Calculated properties

RPBE gives molybdenum phosphide (MoP) [P-6m2] (WC-type phase, under pure shear stress on (0001) along [2-1-10]) (remark: not checked against measurements; in r2SCAN an instability sets in before the peak) an engineering shear strain γ at the ideal shear strength of 28 %.
r2SCAN predicts that an O atom (bonded to 3 In and 1 Zn; 3.45 Å from the defect) at an O vacancy (charge 0; the missing O was bonded to 2 In and 1 Zn; nearest metals In at 1.8 Å, Zn at 2.0 Å, In at 2.1 Å, In at 3.5 Å and Ga at 3.5 Å) in amorphous phase of In-Ga-Zn-O with 4:2:3 cation stoichiometry (remark: such values missed their lab check; a learned potential made the glass) has a ¹⁷O C_Q of 1.74 MHz and an asymmetry parameter of the nuclear quadrupole interaction of 0.68.
ωB97X-D3(BJ) gives the transition state of the gas-phase oxidative addition CuI + N2H4 → Cu(NH2)2I (singlet path) (remark: spin-contaminated) a length of the breaking N–N bond of 2.05 Å, a N-N Mayer bond order (breaking bond) of 0.55, a length of the developing copper–nitrogen bond of 1.88 Å and a Mayer bond order of the forming Cu-N bond of 0.67.
r²SCAN+rVV10 gives an O vacancy near the interface of SiO2 on the polar faces of 4H-SiC (3.1 Å into the amorphous SiO2 from interface 1, the Si face, (0001), of 4H-SiC against SiO2, total charge 0, reaction: Si-Si + NH3 → Si-NH2 + H-Si) (remark: one path at one site in one model; the bonds that change differ from those named; an end point may not be fully relaxed; the reactants have a lower arrangement; the products have a lower arrangement; not checked against measurements) a ΔE = E_final − E_initial of -0.89 eV.
PBEsol gives B at the Σ5 (001) twist GB in bcc W (solute coverage of one atom per 1.00 nm²) (remark: only its sign in r2SCAN was checked against measurements) a change in ideal work of separation per segregant atom, Rice-Wang thermodynamic model, segregant at its most favourable site on either fracture surface (negative if embrittling) of 0.43 eV.
r²SCAN+rVV10 gives a shorted capacitor of wurtzite Al0.67Sc0.33N (0001) between Ti-ended TiN(111) electrodes (8 cation planes thick, ordered alloy with zigzag chains of the rarer cation, rock-salt TiN strained to fit the film, single domain, with Ga in place of all the outermost cations at its top interface, polarized away from the top interface, planes counted from the interface that the polarization points away from) (remark: not checked against measurements; the electrode is strained by up to 5.6%; an interface reacted) an average Bader charge of the cations in cation plane 7 of 2.23 e and an average Bader charge of the cations in cation plane 8 of 1.72 e.
HSE06 gives a Si atom (bonded to 3 O at 1.54 to 1.55 Å; 2.6 Å from the defect's centre; 3.4 Å into the amorphous SiO2 from the interface) at an O vacancy (charge +2; 3.4 Å into the amorphous SiO2 from the interface) in a stack of monoclinic-phase (001) HfO2 on top of a-SiO2 (remark: one small model of the interface; atoms move off their sites) a ground-state Si partial charge from intrinsic atomic orbitals of 1.93 e.
r²SCAN on HSE06 geometries gives Si on B's site next to a vacancy of N in BN [F-43m] (charge 0, spin 1, about C3v symmetry) a total spin-up minus spin-down population of the B atoms of 1.24 electrons, a total spin-up minus spin-down population of the N atoms of 0.41 electrons and a total spin-up minus spin-down population of the Si atoms of 0.35 electrons.
binary-encounter-Bethe (BEB) theory on G0W0 levels//ωB97X-D3(BJ) predicts that gaseous TiCpCl2 (name: dichloro(cyclopentadienyl)titanium) (remark: not checked against measurements) has a Maxwell-averaged electron ionisation rate coefficient ⟨σv⟩ at T_e = 2 eV of 6.1e-16 m³/s, a Maxwell-averaged electron ionisation rate coefficient ⟨σv⟩ at T_e = 3 eV of 5e-15 m³/s, a Maxwell-averaged electron ionisation rate coefficient ⟨σv⟩ at T_e = 5 eV of 3.2e-14 m³/s and a Maxwell-averaged electron ionisation rate coefficient ⟨σv⟩ at T_e = 10 eV of 1.6e-13 m³/s.
harmonic transition-state theory on rev-vdW-DF2 gives the TaN(10-11) surface reaction Ta(NH)F5* → Ta(NH)F4* + F* (ε phase, N-terminated slab) (remark: this method missed its lab check on barriers) a 200 °C forward rate constant, log10(k/s⁻¹) of 12.1, a 300 °C forward rate constant, log10(k/s⁻¹) of 12.3, a 400 °C forward rate constant, log10(k/s⁻¹) of 12.3 and a common logarithm of the rate constant of the back reaction in s⁻¹ per site, at 300 °C and unit coverages of 1.0.
BEEF-vdW on rev-vdW-DF2 geometries predicts that an ordered monolayer of the phosphonic acid C4H11O3P (R-PO(OH)2 → RPO3H* + H*, R = butyl, H* on a surface anion) on uncoated RuO2(110) substrate (coverage 2.55 molecules nm⁻², 1 per surface cell) (remark: not checked against measurements; r2SCAN+rVV10's magnetism here may be an artefact; without spin, though the layer may be magnetic) has an average reaction energy per adsorbate (uncoated surface and gas as reference, negative = favourable) of -3.09 eV.
r2SCAN gives wurtzite ZnO with indium substituted on 8.33% of cation sites and a compensating cation-vacancy concentration of 4.17% of cation sites (0 GPa, Zn42In4O48 quasirandom supercell, single configuration, one polar domain) (remark: not checked against measurements) a piezoelectric tensor element e33 of 2.15 C/m², a piezoelectric tensor element e31 of -0.49 C/m², a piezoelectric tensor element e15 of -0.43 C/m² and a piezoelectric modulus e31,f of a laterally clamped film of -1.85 C/m².